r2SCAN run on Zn at the coincidence-site interface formed by Cu(111) and wurtzite-type AlN(000-1) with N termination, one solute atom per 0.72 nm², matched at 13:9 surface cells, rotated by 13.9°, AlN strained by -2.2% and -2.2% (remark: not checked against measurements; an idealized interface, with no sites tried inside the AlN; the cell's two interfaces act on each other across the thin layer; the conductor would break within itself first; the fracture surfaces are metastable) finished: surface segregation energy E_seg^surf relative to substitution in bulk Cu, solute on the Cu fracture surface (negative if bound) = -0.35 eV
r2SCAN run on interfacial P at coincident Cu(111)/3C-SiC(-1-1-1) (C-terminated), one solute atom per 0.72 nm², matched at 13:9 surface cells, rotated by 13.9°, SiC strained by -1.4% and -1.4% (remark: not checked against measurements; an idealized interface, with no sites tried inside the SiC) finished: surface segregation energy E_seg^surf relative to substitution in bulk Cu, solute on the Cu fracture surface (negative if bound) = -1.01 eV
r2SCAN run on Ga at the Σ13 (320)[001] symmetric tilt grain boundary in fcc Cu, one solute atom per 0.69 nm² (remark: not checked against measurements) finished: free-surface segregation energy, ΔE_seg^FS, relative to substitutional solute in bulk Cu, with the solute where cleavage leaves it (negative = segregation favored) = -0.45 eV
r2SCAN run on La at the coincidence interface of Cu(111) with bcc Ta(110), one solute atom per 0.78 nm², matched at 14:10 surface cells, rotated by 10.2°, Ta strained by 3.1% and -2.7% (remark: not checked against measurements; an idealized interface, with no sites tried inside the Ta; the conductor would break within itself first) finished: surface segregation energy E_seg^surf relative to substitution in bulk Cu, solute on the Cu fracture surface (negative if bound) = -3.28 eV